| Formula | Symmetry | System | Functional | Calculated widest gap near the Fermi level [eV] | Calculated gap between filled and empty levels [eV] | Net spin moment of the cell [μB] | Largest spin moment on one atom [μB] |
|---|---|---|---|---|---|---|---|
| In3Ga5N8 | Pm | N_i^{0} center, supercell size: 32 atoms | HSE06 | 1.272 | 1.272 | 1 | 0.256 |